First-principles data

[r2SCAN meta-GGA] amorphous In-Ga-O with In:Ga = 2:1, Ga atom (bonded to 4 O at 1.88 to 1.93 Å), defect-free, quenched sample 8 (remark: such values missed their lab check; a learned potential made the glass): quadrupole coupling C_Q of ⁷¹Ga = -17.5 MHz, field-gradient asymmetry η = 0.74